Compound & Space group & System & Method & Remark & Result \\
\hline
β-silicon nitride & P6$_3$/m, No. 176 & nitrogen–silicon divacancy (VN–VSi), on the N site with 3 Si neighbours at a mean 1.73 Å, net spin 0 μB at charge -1 and 1 μB at charge -2, in a metastable form at charge -1 & DFT-HSE06 & a lower electronic state was found; one charge is never the lowest (negative U) & mass-weighted displacement ΔQ between charge states -1 and -2 0.73 amu^½ Å; largest single-atom relaxation between charge states -1 and -2 0.09 Å \\
alpha-quartz silica & P3$_2$21, No. 154 & O interstitial ($\mathrm{O_{i}}$), net spin 1 μB at charge -1 and 0 μB at charge -2, in a metastable form at charge -1 & DFT-HSE06 & - & mass-weighted displacement ΔQ between charge states -1 and -2 4.45 amu^½ Å; largest single-atom relaxation between charge states -1 and -2 0.39 Å \\
4H-silicon carbide & - & B interstitial defect ($\mathrm{B_{i}}$), net spin 0 μB at charge +1 and 1 μB at charge 0, in a metastable form at charge +1 & DFT-HSE06 & one charge is never the lowest (negative U) & mass-weighted displacement ΔQ between charge states +1 and 0 1.21 amu^½ Å; largest single-atom relaxation between charge states +1 and 0 0.25 Å \\
zinc-blende SiGe & F-43m & Ni on Si's site, an ordered alloy, net spin 2 μB at charge 0 and 1 μB at charge -1 & DFT-r2SCAN & the same atoms are lower as another defect; the spin is unsure & mass-weighted displacement ΔQ between charge states 0 and -1 2.72 amu^½ Å; largest single-atom relaxation between charge states 0 and -1 0.17 Å \\
gallium nitride & - & defect pair of Sc on the Ga site and a Ga monovacancy (ScGa–VGa), net spin 1 μB at charge -2 and 0 μB at charge -3 & DFT-HSE06 & - & mass-weighted displacement ΔQ between charge states -2 and -3 1.67 amu^½ Å; largest single-atom relaxation between charge states -2 and -3 0.10 Å \\
IGZO & P2/m, No. 10 & O monovacancy (VO), with its cations ordered, on the O site with 1 Ga + 3 In neighbours at a mean 2.15 Å, net spin 0 μB at charge +2 and 1 μB at charge +1, in a metastable form at charge +1 & DD-r2SCAN & one charge is never the lowest (negative U) & mass-weighted displacement ΔQ between charge states +2 and +1 3.83 amu^½ Å; largest single-atom relaxation between charge states +2 and +1 0.27 Å \\
polar orthorhombic hafnium oxide & Pca2$_1$, No. 29 & Ta on the Hf site (TaHf), net spin 0 μB at charge +1 and 1 μB at charge 0 & DD-r2SCAN & - & mass-weighted displacement ΔQ between charge states +1 and 0 1.60 amu^½ Å; largest single-atom relaxation between charge states +1 and 0 0.12 Å \\
silicon & - & Ir interstitial defect ($\mathrm{Ir_{i}}$), net spin 1 μB at charge 0 and 0 μB at charge -1 & HISS & - & mass-weighted displacement ΔQ between charge states 0 and -1 3.87 amu^½ Å; largest single-atom relaxation between charge states 0 and -1 0.25 Å \\
germanium & - & substitutional Nb atom (NbGe), net spin 1 μB at charge 0 and 2 μB at charge -1 & DFT-HSE06 & - & mass-weighted displacement ΔQ between charge states 0 and -1 1.07 amu^½ Å; largest single-atom relaxation between charge states 0 and -1 0.03 Å \\
monoclinic zirconia & - & Cr on the Zr site (CrZr), net spin 2 μB at charge 0 and 3 μB at charge -1 & DFT-HSE06 & - & mass-weighted displacement ΔQ between charge states 0 and -1 2.17 amu^½ Å; largest single-atom relaxation between charge states 0 and -1 0.16 Å \\
alpha-Al2O3 & R-3c & interstitial Co, net spin 2 μB at charge +3 and 3 μB at charge +2, in a metastable form at charge +3 & HISS & a lower electronic state was found & mass-weighted displacement ΔQ between charge states +3 and +2 1.31 amu^½ Å; largest single-atom relaxation between charge states +3 and +2 0.13 Å \\
zinc oxide & - & Zn-site K, N↑ − N↓ equivalent to 1 μB at q = 0 and 0 μB at q = -1 & DD-r2SCAN & - & mass-weighted displacement ΔQ between charge states 0 and -1 3.14 amu^½ Å; largest single-atom relaxation between charge states 0 and -1 0.19 Å \\